Q: What does HSE06 give for AgZnSbO₄ [I4̄] (cell parameters taken from AgZnAsO₄)?
A: The calculated direct band gap is 2.105 eV.

Q: What does r²SCAN give for Y₂ScAg₃O₆ [C2/m] (remark: without LO-TO splitting)?
A: The ω_max(Γ) is 620 1/cm.

Q: What does vdW-DF3-opt1 give for Hf₂Cr₃Mn [R3̄m]?
A: The cell volume per atom is 14 Å3/atom.

Q: What does PBE0 give for β-gallium oxide [C2/m] ([010] axis strained uniaxially by +2%)?
A: The calculated energy gap is 4.8 eV.
In the lab, unstrained Ga2O3 (C2/m) shows a band gap of 4.8 eV.

Q: What does PET-MAD-S 1.6 (machine-learned potential) give for SrPb₂Te₃ [P3̄m1]?
A: The min. optical phonon freq. at Γ (imag. as negative) is 40.46 1/cm, the lattice thermal conductivity at room temperature, averaged over x, y and z is 0.921 W/m·K, the κL perpendicular to c at room temperature is 0.915 W/m·K, the lattice contribution to the c-axis thermal conductivity at room temperature is 0.935 W/m·K and the orientation-averaged phonon thermal conductivity at room temperature for isotopically pure material is 0.923 W/m·K.

Q: What does HSE06 give for Hf₃NbGa₂N₂ [P3m1]?
A: The formation enthalpy is -1.1 eV per atom.

Q: What does PBEsol+U give for Pb₂MgCrO₆ [I4/m]?
A: The density of states N(E) averaged over approximately EF ± 0.2 eV is 0.111 states/eV per atom.

Task: estimate the Stillinger-Weber (force field) result for ordered Cd₀.₇₅Zn₀.₂₅S₀.₅Te₀.₅ [R3m].
Answer: C44 26.71 GPa, ν_VRH 0.280, longitudinal wave speed cL in a polycrystal 4.098 km s⁻¹, polycrystalline shear wave velocity 2.264 km s⁻¹ and Debye temperature derived from elastic moduli 248.0 K